First-principles data

We ran PBEsol+DMFT on LiLa2FeO6 (R-3) (remark: not the ground state) and found that its highest long-lived on-site d-electron moment in the paramagnetic (PM) phase is 2.831 Bohr magnetons and its largest instantaneous d-shell magnetic moment is 3.101 Bohr magnetons.
We ran PBEsol+DMFT on Co<sub>2</sub>Pt<sub>3</sub>Ni<sub>4</sub> (C2/m, No. 12) and found that its highest long-lived on-site d-electron moment in the paramagnetic (PM) phase is 1.325 Bohr magnetons, its largest instantaneous d-shell magnetic moment is 1.803 Bohr magnetons and its quasiparticle mass enhancement factor m*/m<sub>b</sub> is 2.478.
We ran PBEsol+DMFT on a neutral vacant C site (next to 6 Ti) in Ti<sub>3</sub>VC<sub>2</sub>P<sub>2</sub> (P3m1, No. 156) (32 atoms per supercell) and found that its highest long-lived on-site d-electron moment in the paramagnetic (PM) phase is 0.154 Bohr magnetons and its largest instantaneous d-shell magnetic moment is 1.790 Bohr magnetons.
We ran PBEsol+DMFT on Pd substituting for Si in Mn3Si (Fm-3m) (1 in 8) and found that its highest long-lived on-site d-electron moment in the paramagnetic (PM) phase is 3.229 Bohr magnetons and its largest instantaneous d-shell magnetic moment is 3.465 Bohr magnetons.
When Ru<sub>2</sub>FeAl (R-3m, No. 166) is calculated with PBEsol+DMFT, the highest long-lived on-site d-electron moment in the paramagnetic (PM) phase is 2.518 Bohr magnetons and the largest instantaneous d-shell magnetic moment is 2.772 Bohr magnetons.
When MgVO<sub>3</sub> (Cmcm, No. 63) is calculated with PBEsol+DMFT, the highest long-lived on-site d-electron moment in the paramagnetic (PM) phase is 1.010 Bohr magnetons and the largest instantaneous d-shell magnetic moment is 1.584 Bohr magnetons.
When Cu substituting for Mn in Sc2MnTiO6 (R3) (1 in 4) is calculated with PBEsol+DMFT, the highest long-lived on-site d-electron moment in the paramagnetic (PM) phase is 4.763 Bohr magnetons and the largest instantaneous d-shell magnetic moment is 4.787 Bohr magnetons.
We ran PBEsol+DMFT on Ni<sub>3</sub>InC (R-3m, No. 166) and found that its highest long-lived on-site d-electron moment in the paramagnetic (PM) phase is 0.039 Bohr magnetons and its largest instantaneous d-shell magnetic moment is 1.022 Bohr magnetons.
When NbFeRh<sub>6</sub> (P4/mmm, No. 123) is calculated with PBEsol+DMFT, the highest long-lived on-site d-electron moment in the paramagnetic (PM) phase is 2.716 Bohr magnetons and the largest instantaneous d-shell magnetic moment is 2.917 Bohr magnetons.
We ran PBEsol+DMFT on D03 Fe<sub>3</sub>Ga and found that its highest long-lived on-site d-electron moment in the paramagnetic (PM) phase is 2.267 Bohr magnetons and its largest instantaneous d-shell magnetic moment is 2.570 Bohr magnetons.
We ran PBEsol+DMFT on a slab cut parallel to the (111) plane of Ti<sub>3</sub>Te (ca. 7 Å thick, outermost titanium exchanged for tin) and found that its highest long-lived on-site d-electron moment in the paramagnetic (PM) phase is 0.205 Bohr magnetons, its largest instantaneous d-shell magnetic moment is 1.657 Bohr magnetons and its quasiparticle mass enhancement factor m*/m<sub>b</sub> is 1.104.
We ran PBEsol+DMFT on SrMg<sub>2</sub>Rh<sub>2</sub> (I4/mmm, No. 139) and found that its highest long-lived on-site d-electron moment in the paramagnetic (PM) phase is 0.046 Bohr magnetons and its largest instantaneous d-shell magnetic moment is 0.952 Bohr magnetons.
We ran PBEsol+DMFT on Co substituting for W in D019 WIr3 (P63/mmc) (1 in 6) and found that its highest long-lived on-site d-electron moment in the paramagnetic (PM) phase is 1.484 Bohr magnetons and its largest instantaneous d-shell magnetic moment is 1.853 Bohr magnetons.
When the (110) surface of Ta3Ni2 (I4/mmm) (6.7 Å film) is calculated with PBEsol+DMFT, the highest long-lived on-site d-electron moment in the paramagnetic (PM) phase is 0.083 Bohr magnetons, the largest instantaneous d-shell magnetic moment is 1.051 Bohr magnetons and the quasiparticle mass enhancement factor m*/m<sub>b</sub> is 1.086.
We ran PBEsol+DMFT on Fe<sub>4</sub>Co (010) (Fmmm, No. 69) (thickness t = 4.0 Å) and found that its highest long-lived on-site d-electron moment in the paramagnetic (PM) phase is 2.323 Bohr magnetons and its largest instantaneous d-shell magnetic moment is 2.643 Bohr magnetons.
When Pt on the Cr site in CrIr<sub>3</sub> (Pm-3m, No. 221) (doped with 25% platinum) is calculated with PBEsol+DMFT, the highest long-lived on-site d-electron moment in the paramagnetic (PM) phase is 0.769 Bohr magnetons and the largest instantaneous d-shell magnetic moment is 2.216 Bohr magnetons.
When a free-standing 2D crystal of CdMn<sub>2</sub>Br<sub>6</sub> (P-31m, No. 162) (1 layer thick) is calculated with PBEsol+DMFT, the highest long-lived on-site d-electron moment in the paramagnetic (PM) phase is 4.870 Bohr magnetons and the largest instantaneous d-shell magnetic moment is 4.883 Bohr magnetons.
When a slab cut parallel to the (010) plane of V<sub>2</sub>FePt<sub>3</sub> (film thickness ca. 11 Å, Miller indices {110} referred to the underlying tetragonal lattice) is calculated with PBEsol+DMFT (remark: not the ground state), the highest long-lived on-site d-electron moment in the paramagnetic (PM) phase is 1.417 Bohr magnetons, the largest instantaneous d-shell magnetic moment is 2.250 Bohr magnetons and the quasiparticle mass enhancement factor m*/m<sub>b</sub> is 2.031.
When a slab cut parallel to the (100) plane of MnAl<sub>3</sub> (thickness ≈ 9 Å) is calculated with PBEsol+DMFT, the highest long-lived on-site d-electron moment in the paramagnetic (PM) phase is 2.962 Bohr magnetons and the largest instantaneous d-shell magnetic moment is 3.213 Bohr magnetons.
We ran PBEsol+DMFT on Sr<sub>3</sub>Nb<sub>2</sub>O<sub>7</sub> (I4/mmm, No. 139) and found that its highest long-lived on-site d-electron moment in the paramagnetic (PM) phase is 0.187 Bohr magnetons and its largest instantaneous d-shell magnetic moment is 1.492 Bohr magnetons.
When Zr<sub>2</sub>Co<sub>3</sub>Si<sub>4</sub> (P2<sub>1</sub>/c, No. 14) is calculated with PBEsol+DMFT, the highest long-lived on-site d-electron moment in the paramagnetic (PM) phase is 0.115 Bohr magnetons and the largest instantaneous d-shell magnetic moment is 1.357 Bohr magnetons.
We ran PBEsol+DMFT on a neutral vacant Fe site in Mn<sub>7</sub>Fe (Fm-3m, No. 225) (32 atoms per supercell) and found that its highest long-lived on-site d-electron moment in the paramagnetic (PM) phase is 0.658 Bohr magnetons and its largest instantaneous d-shell magnetic moment is 2.146 Bohr magnetons.
When CrPd<sub>2</sub>Au<sub>6</sub> (C2/m, No. 12) is calculated with PBEsol+DMFT (remark: not the ground state), the highest long-lived on-site d-electron moment in the paramagnetic (PM) phase is 4.440 Bohr magnetons and the largest instantaneous d-shell magnetic moment is 4.508 Bohr magnetons.
When CsCrSe<sub>2</sub> (R3m, No. 160) is calculated with PBEsol+DMFT, the highest long-lived on-site d-electron moment in the paramagnetic (PM) phase is 3.283 Bohr magnetons and the largest instantaneous d-shell magnetic moment is 3.475 Bohr magnetons.